Calculated properties

r²SCAN run on Pd2NiZn in Fm-3m, neutral Zn vacancy, 32-atom cell (remark: doubtful: the run may have ended in a false, metastable or unconverged electronic or spin state) finished: electronic DOS in a window of about ±0.4 eV centered on the Fermi energy = 0.785 states/eV per atom, spin polarization around the Fermi energy = -72.99 %, total magnetic moment per cell = 8.087 Bohr magnetons, maximum atom-resolved spin moment = 0.918 Bohr magnetons
HSE03 run on Au3Cu13 in Amm2 finished: electronic DOS in a window of about ±0.4 eV centered on the Fermi energy = 0.233 states/eV per atom
AM05 run on Al9Hf2Sc in P4/mmm, neutral B in an interstitial position, calculated in a cell of 24 atoms finished: electronic DOS in a window of about ±0.4 eV centered on the Fermi energy = 0.380 states/eV per atom
GGA-PBEsol run on Ag2Cu5Ni in Pmmm, neutral C in an interstitial position, calculated in a cell of 32 atoms finished: electronic DOS in a window of about ±0.4 eV centered on the Fermi energy = 0.373 states/eV per atom
DFT-LDA run on Co3Ru3W2 in P-6m2, neutral antisite W on the Co sublattice, calculated in a cell of 24 atoms finished: electronic DOS in a window of about ±0.4 eV centered on the Fermi energy = 0.932 states/eV per atom
DFT-LDA run on Y2Ir3PtSi4 in P-4m2, neutral Ir vacancy (4-fold site), 30-atom cell finished: electronic DOS in a window of about ±0.4 eV centered on the Fermi energy = 0.480 states/eV per atom
r²SCAN run on Au4Ba2MgSi3 in P-4m2, neutral antisite Mg on the Si sublattice (4-fold site), calculated in a cell of 40 atoms finished: electronic DOS in a window of about ±0.4 eV centered on the Fermi energy = 0.422 states/eV per atom
GGA-PBEsol run on Co5Rh3Ru in Fmm2 finished: electronic DOS in a window of about ±0.4 eV centered on the Fermi energy = 1.496 states/eV per atom, spin polarization around the Fermi energy = -10.67 %, maximum atom-resolved spin moment = 1.472 Bohr magnetons, ΔE_mix vs. I4/mmm Rh4Co5 and I4/mmm Ru4Co5 = 8.299 meV atom⁻¹